crystal  symmetry  system  method  remark  substitution energy E<sub>sub</sub> [eV]
Pt<sub>7</sub>Cu  Fm-3m  Al atom occupying a Cu lattice site (Al<sub>Cu</sub>), 1 in 4  PBEsol  doubtful  -2.45